We ran r2SCAN on orthorhombic LuB$_3$ in No. 55 and found that its heat of formation is -0.42 eV atom⁻¹.
When a rhombohedral Bi(0001)/orthorhombic MoO$_3$(100) junction is calculated with r²SCAN+rVV10 (remark: this method failed a lab check: work of separation), the work of separation per unit area is 0.500 J/m^2.